DFT results

According to DFT-LDA, a neutral carbon interstitial defect in Mn7P4 (space group P-6m2) (calculated in a cell of 33 atoms) has a mean density of states in a window of roughly ±0.4 eV centred on EF of 0.751 states/eV per atom, an electron spin polarization in an energy window around EF of -7.23 %, a total spin moment per cell of 37.39 Bohr magnetons and a maximum site-projected spin moment of 3.639 Bohr magnetons.
At the DFT (r2SCAN) level, a neutral Ga interstitial in Ca2Ga7Ge (space group P-4m2) (30-atom cell) shows a mean density of states in a window of roughly ±0.4 eV centred on EF of 0.287 states/eV per atom.
According to DFT (PBEsol), La8RuIrPt2 (space group P2/m) has a mean density of states in a window of roughly ±0.4 eV centred on EF of 1.038 states/eV per atom.
According to DFT (r2SCAN), a neutral hydrogen interstitial defect in LaScGa2 (space group Fm-3m) (calculated in a cell of 32 atoms) has a mean density of states in a window of roughly ±0.4 eV centred on EF of 0.487 states/eV per atom.
According to HISS, a copper substitutional on ruthenium in EuRu2P2 (space group I4/mmm) (substitution level 1/10) has a mean density of states in a window of roughly ±0.4 eV centred on EF of 0.285 states/eV per atom, an electron spin polarization in an energy window around EF of 7.25 %, a total spin moment per cell of 36.47 Bohr magnetons and a maximum site-projected spin moment of 6.942 Bohr magnetons.
At the hybrid DFT (HSE06) level, Y2Sc4AsS5 (space group P1) shows a mean density of states in a window of roughly ±0.4 eV centred on EF of 0.382 states/eV per atom and an E_mix (ref. Sc6AsS5 and Y6AsS5, both C2/m) of 21.64 meV/atom.
According to r2SCAN+D3(BJ), Ta2WVS8 (space group P3m1) (remark: doubtful: the cells may be in different spin or electronic states, so their differences needn't come from the stated change) has a mean density of states in a window of roughly ±0.4 eV centred on EF of 0.289 states/eV per atom and an electron spin polarization in an energy window around EF of -21.83 %.
According to DFT (PBEsol), Bi substituting for Sb (next to 1 Al and 3 In) in In3AlPSb3 (space group R3m) (8.33% Bi) has a mean density of states in a window of roughly ±0.4 eV centred on EF of 0.070 states/eV per atom.
At the BEEF-vdW level, Ag substituting for Y (8-fold site) in Y5Si3 (space group P63/mcm) (1 in 30) shows a mean density of states in a window of roughly ±0.4 eV centred on EF of 0.644 states/eV per atom.
At the rVV10 level, a hafnium substitutional on niobium (site 1 of 2) in NbSe2 (niobium(IV) selenide) (space group P6_3/mmc) (substitution level 1/12) shows a mean density of states in a window of roughly ±0.4 eV centred on EF of 0.635 states/eV per atom.
According to DFT (PBEsol), a gallium substitutional on germanium in HfCoGe (space group P4/nmm) (substitution level 1/8) has a mean density of states in a window of roughly ±0.4 eV centred on EF of 0.710 states/eV per atom.
At the mBEEF level, a neutral ruthenium-on-platinum antisite defect in CaRuPtSi2 (space group I-4m2) (calculated in a cell of 25 atoms) shows a mean density of states in a window of roughly ±0.4 eV centred on EF of 0.363 states/eV per atom.
According to optB88-vdW, a neutral tin-on-palladium antisite defect in Ca2RhPdSn4 (space group Amm2) (calculated in a cell of 32 atoms) has a mean density of states in a window of roughly ±0.4 eV centred on EF of 0.397 states/eV per atom.
According to DFT (PBEsol), a neutral titanium-on-aluminum antisite defect in Ti2Al (space group P6_3/mmc) (calculated in a cell of 36 atoms) has a mean density of states in a window of roughly ±0.4 eV centred on EF of 1.094 states/eV per atom.
According to hybrid DFT (HSE06), Mn substituting for Si (next to 2 Si and 6 Zr) in ZrSi2 (space group Cmcm) (1 in 36) has a mean density of states in a window of roughly ±0.4 eV centred on EF of 0.180 states/eV per atom, an electron spin polarization in an energy window around EF of -0.30 %, a total spin moment per cell of 4.647 Bohr magnetons and a maximum site-projected spin moment of 4.178 Bohr magnetons.
At the HSE03 level, Rh2Cu2Zn3 (space group R-3m) shows a mean density of states in a window of roughly ±0.4 eV centred on EF of 0.364 states/eV per atom, a shear modulus (VRH average) of 43.56 GPa, a Young's modulus E in the Hill approximation of 118.7 GPa, an elastic modulus C11 of 249.7 GPa, an elastic modulus C12 of 107.3 GPa and an elastic modulus C13 of 88.01 GPa.